Computed values

revTPSS run on Ac2HfN2Se2 [I4/mmm, tetragonal] finished: directional harmonic mean hole mass ⟨1/mh*⟩⁻¹ = 0.335 mₑ
DFT-PBEsol run on Ca2Al3GaSe8 [Pm, monoclinic] finished: directional harmonic mean hole mass ⟨1/mh*⟩⁻¹ = 0.577 mₑ
DFT-PBEsol run on lead(II) zirconate [Amm2, orthorhombic] finished: directional harmonic mean hole mass ⟨1/mh*⟩⁻¹ = 0.577 mₑ
DFT (LDA) run on C6HCl2N3O6 [C2, monoclinic], at 1.5 GPa (remark: doubtful) finished: directional harmonic mean hole mass ⟨1/mh*⟩⁻¹ = 4.128 mₑ
mBEEF run on BaAg2SiS3Se [Cmc21] finished: directional harmonic mean hole mass ⟨1/mh*⟩⁻¹ = 0.535 mₑ
r²SCAN+D3(BJ) run on C3H3BrN2S3 [P21/m, monoclinic] finished: directional harmonic mean hole mass ⟨1/mh*⟩⁻¹ = 2.559 mₑ
r²SCAN+D3(BJ) run on SiCl2F3I [Cmce], at 0.5 GPa finished: directional harmonic mean hole mass ⟨1/mh*⟩⁻¹ = 1.303 mₑ
DFT-PBEsol run on LaTlSeTe [R3m, rhombohedral] finished: directional harmonic mean hole mass ⟨1/mh*⟩⁻¹ = 0.284 mₑ